Simulation summary

| Compound | Symmetry | Functional | Result |
|---|---|---|---|
| ErRh2B2C | I4/mmm | DFT-r2SCAN | resistivity times mean free path along worst axis 15.1 ×10⁻¹⁶ Ω m² |
| Rb$_3$Sc$_2$F$_9$ | R$\bar{3}$c | r²SCAN shifted to the HSE06 gap | onset of direct absorption at 1 per μm 9.31 eV; calculated onset above band gap 0.18 eV; onset of direct absorption at 10 per μm 9.47 eV; direct absorption at 589 nm 0.00 per μm; efficiency of an ideal solar cell 0.5 μm thick by direct absorption 0.0 % |
| Ba2NF | P-3m1 | DFT-r2SCAN | electron mass (in the ab plane) 0.70 m_e; electron mass (along c) 0.66 m_e |
| BaRuOF$_4$ | Pbcm | DFT-r2SCAN | elastic constant (C44) 36.1 GPa; elastic constant (C55) 27.3 GPa; elastic constant (C66) 24.0 GPa |
| LaIr$_2$Al$_3$ | Cmcm | DFT-r2SCAN | unscreened plasma energy of free electrons 3.96 eV; least unscreened plasma energy over polarisations 3.56 eV; lowest plasmon 16.02 eV; plasmonic quality −ε1/ε2 at 633 nm 0.39; sunlight absorbed by an opaque piece 43 %; daylight through a 10 nm film 35 % |
| VRu$_2$Be | P4/mmm | DFT-r2SCAN | plasma frequency 5.33 eV; rms Fermi velocity 5.14 ×10⁵ m/s; resistivity times mean free path 10.1 ×10⁻¹⁶ Ω m²; lowest plasma frequency 4.04 eV; highest plasma frequency 5.87 eV; resistivity times mean free path along best axis 8.83 ×10⁻¹⁶ Ω m² |
| Sr$_2$Ni$_{17}$ | R$\bar{3}$m | DFT-r2SCAN | electrons per atom (filled shells, Ni 3d) 8.9; band centre from the Fermi level (filled shells, Ni 3d) -2.09 eV |
| Cu$_2$NiS$_3$ | Imm2 | DFT-r2SCAN | resistivity times mean free path along worst axis 20.5 ×10⁻¹⁶ Ω m² |
| BaNiS$_2$ | Cmcm | DFT-r2SCAN | electron density of states mass 0.70 m_e; effective density of conduction states at 300 K 1.5e+19 per cm³; distance to the next conduction band 1.29 eV; hole mass 2.9 m_e; hole density of states mass 4.9 m_e; effective density of valence states at 300 K 2.7e+20 per cm³ |
| Rb$_2$Sr(SeO$_4$)$_2$ | R$\bar{3}$m | r²SCAN shifted to the HSE06 gap | refractive index at long wavelengths 1.67; electronic permittivity 2.78; refractive index at 589 nm 1.68; birefringence at long wavelengths 0.001; birefringence at 589 nm 0.001; Abbe number 61 |
| LaBiSe3 | Cmcm | r²SCAN+rVV10 | hole mass (along c) 0.22 m_e; hole mass (along a) 0.27 m_e; hole mass (along b) 0.38 m_e |
| Y$_2$PdAu | Amm2 | DFT-r2SCAN | permittivity at 633 nm (ε1) -4.6; permittivity at 633 nm (ε2) 11 |
| YVPt$_2$Sn$_2$ | Pmn2$_1$ | DFT-r2SCAN | formation energy -0.81 eV/atom |
| FePd$_{14}$Pt | Amm2 | DFT-r2SCAN | mean Bader charge (Fe) 0.91 e; mean Bader charge (Pd) -0.04 e; mean Bader charge (Pt) -0.37 e |
| Ag9Ge2O8(NO3) | P1 | DFT-r2SCAN | shear modulus 13.4 GPa; Young's modulus 37.9 GPa; Poisson ratio 0.41; density 6.54 g/cm³; hydrostatic bulk modulus 61.5 GPa; universal anisotropy index 1.5 |
| LiHgPaCl$_6$ | P$\bar{3}$1c | r²SCAN+rVV10 | distance to the next valence band 0.00 eV |